DFT results

compound; system; theory; remark; quadrupole coupling C_Q of ⁷¹Ga [MHz]; field-gradient asymmetry η
InGaZnO4 with an amorphous structure; "Ga atom (bonded to 6 O; to 5 O without the defect; 2.60 Å from the defect) at interstitial H (charge -1; as a hydroxyl; nearest metals Zn at 2.2 Å, Ga at 2.2 Å, Ga at 2.6 Å, Zn at 2.8 Å and In at 3.1 Å)"; r2SCAN; "such values missed their lab check; a learned potential made the glass; metals trap two of the electrons, and in HSE06 such forms are almost never as stable as charge +1; includes a lasting rearrangement of the glass; the sign means little, as η is near 1"; -13.6; 1